Compound, Symmetry, System, Theory, Surface energy γ [J/m^2]
hexagonal La(OH)3, P63/m, (10-11) surface, r2SCAN, 0.5